Computed values

crystal, space group, case, measured, theory, remark, result
low quartz (SiO2), -, "(0001) surface plane, 7.3 Å thin film", "SiO2 (quartz, P3121): mean surface energy 0.78 J/m² (powder)", PBE+D3, doubtful: it includes the strain energy of another functional's geometry, surface energy γ 2.35 J m⁻²
rutile TiO2, P4_2/mnm, "(101) surface plane, 12.5 Å thin film", "TiO2 (rutile, P42/mnm): electron affinity 4 eV (single crystal, derived from Au barrier height, assuming effective mass 9 m0, Au Schottky barrier)", DFT-r2SCAN, -, electron affinity 4.62 eV
Sn4S5Se3, Pm, -, -, PBE+D3(BJ), -, formation energy -0.48 eV per atom
AsI3, -, sheet, -, DFT-r2SCAN, -, E_vac − E_VBM 6.33 eV